Task: estimate the PBEsol result for copper aluminium diselenide (space group P4_2/m) (biaxial ε_∥ = +2.25%, (001) plane) (remark: without LO-TO splitting).
Answer: top zone-centre optical mode 427 cm^-1